{"formula": "AlPt3", "sg": "No. 127", "case": "Zn-for-Pt substitution (site 2 of 3), site fraction 1/24", "xc": "r²SCAN+D3(BJ)-ATM", "substitution energy [eV]": -0.43}
{"formula": "A15 Mo3Al", "sg": "Pm-3n", "case": "W substituting for Al, 1 in 8", "xc": "r²SCAN-L", "substitution energy [eV]": 1.77}
{"formula": "1T-vanadium diselenide", "sg": "No. 164", "case": "Te-for-Se substitution, site fraction 1/18", "xc": "PET-OMat-S (machine-learned potential)", "remark": "doubtful: it includes the strain energy of another functional's geometry", "substitution energy [eV]": 0.49}
{"formula": "Ga2Pt3Mg2", "sg": "No. 166", "case": "Al-for-Ga substitution, site fraction 1/14", "xc": "r²SCAN+D3(BJ)", "substitution energy [eV]": -0.69}
{"formula": "InIrY4", "sg": "No. 216", "case": "Rh-for-Ir substitution, site fraction 1/4", "xc": "DFT-PBEsol", "substitution energy [eV]": 0.14}
{"formula": "Al2BiLaO6", "sg": "No. 146", "case": "Pb-for-Bi substitution, site fraction 1/4", "xc": "DFT-r2SCAN", "substitution energy [eV]": 1.17}
{"formula": "Bi2K2RbCs3", "sg": "No. 156", "case": "Na-for-Rb substitution, site fraction 1/4", "xc": "DFT-PBEsol", "substitution energy [eV]": 0.29}
{"formula": "Tl4PbTe3", "sg": "I4/mcm", "case": "Sb substituting for Te (8-fold site), 1 in 12", "xc": "DFT-HSE06", "remark": "doubtful: it includes the strain energy of another functional's geometry", "substitution energy [eV]": 1.53}
{"formula": "GaIr3Sc2", "sg": "No. 164", "case": "In-for-Ga substitution, site fraction 1/6", "xc": "PET-OMat-S (machine-learned potential)", "substitution energy [eV]": 0.63}
{"formula": "TiAu8", "sg": "I4/mmm", "case": "Cu substituting for Au (next to 11 Au and 1 Ti), 1 in 24", "xc": "PET-OMat-S (machine-learned potential)", "substitution energy [eV]": 0.09}
{"formula": "Ba2FeTaO6 (barium iron tantalate)", "sg": "No. 225", "case": "Ni-for-Fe substitution, site fraction 1/4", "xc": "DFT-HSE06", "remark": "not the ground state; doubtful: it includes the strain energy of another functional's geometry", "substitution energy [eV]": 2.69}
{"formula": "orthorhombic PtSi", "sg": "Pnma", "case": "In substituting for Pt, 1 in 16", "xc": "DFT-r2SCAN", "remark": "doubtful", "substitution energy [eV]": 3.64}